We ran PBE0 on rhombohedral O3 Sc1 Y1 (space group R-3c) (remark: doubtful: it includes the strain energy of another functional's geometry) and found that its energy per atom referenced to the R-3 structure is 65.06 meV/atom.
We ran SevenNet-0 (machine-learned potential) on cubic perovskite CdTiO3 and found that its energy per atom referenced to the R-3 structure is 194.9 meV/atom.